Calculated properties

Calculations on tetragonal ScRh4Zn8 (space group I4/mmm) with r²SCAN yield a wavelength of the reflectance dip of 580 nm and a R_min at the reflectivity dip of 43 %.
Calculations on cubic ScNiRuGa (space group F-43m) with r²SCAN yield a wavelength of the reflectance dip of 540 nm and a R_min at the reflectivity dip of 42 %.